Crystal  Symmetry  System  Theory  Remark  Result
monoclinic zirconium oxide  -  Y-N pair (Y_Zr–N_O), charge -1, spin 1/2, on the O site with 4 Zr at a mean 2.21 Å, about C1 symmetry, nucleus: O with 3 Zr at 2.14 to 2.21 Å and 1 Y at 2.25 Å, 2.75 Å from the atom with the most spin  r2SCAN on HSE06 geometries  this charge is never the stable one; in a test radical the isotropic part was over 25% off the all-electron value  ¹⁷O isotropic hyperfine coupling constant -7.49 MHz; anisotropic part b of the ¹⁷O hyperfine interaction (A∥ = a_iso + 2b) -4.47 MHz
monoclinic HfO2  P21/c  Ba on Hf's site next to S on O's site, charge -1, spin 1/2, on the O site with 3 Hf at a mean 2.08 Å, about C1 symmetry, nucleus: O with 3 Hf at 2.10 to 2.15 Å, 2.54 Å from the atom with the most spin  DD-PBE0 on HSE06 geometries  this charge is never the stable one  ¹⁷O isotropic hyperfine coupling constant -13.3 MHz; anisotropic part b of the ¹⁷O hyperfine interaction (A∥ = a_iso + 2b) -7.67 MHz; C_Q(¹⁷O) 1.67 MHz; site spin magnetisation (Voronoi-cell integration) 0.046 electrons
sapphire (aluminium oxide)  -  Ga-Ga pair (Ga_Al–Ga_Al), charge -1, spin 1/2, about C1 symmetry, nucleus: O with 3 Al at 1.81 to 1.92 Å and 1 Ga at 1.98 Å, 1.98 Å from the atom with the most spin  HSE06  this charge is never the stable one  ¹⁷O isotropic hyperfine coupling constant -160 MHz; anisotropic part b of the ¹⁷O hyperfine interaction (A∥ = a_iso + 2b) -15.1 MHz; C_Q(¹⁷O) 1.93 MHz; EFG asymmetry parameter η 0.66; site spin magnetisation (Voronoi-cell integration) 0.100 electrons; spin-up minus spin-down s occupation in the atom's PAW sphere 0.017 electrons
HfZrO4  Pc  W on Hf's site next to Y on Hf's site, polar orthorhombic phase, Hf and Zr in alternate (001) planes, charge -1, spin 1, about C1 symmetry, nucleus: O with 1 W at 2.06 Å, 2 Zr at 2.11 to 2.22 Å and 1 Y at 2.35 Å, 2.06 Å from the atom with the most spin  PBEsol on HSE06 geometries  -  ¹⁷O isotropic hyperfine coupling constant 1.41 MHz; anisotropic part b of the ¹⁷O hyperfine interaction (A∥ = a_iso + 2b) 2.53 MHz; C_Q(¹⁷O) -2.58 MHz; site spin magnetisation (Voronoi-cell integration) 0.069 electrons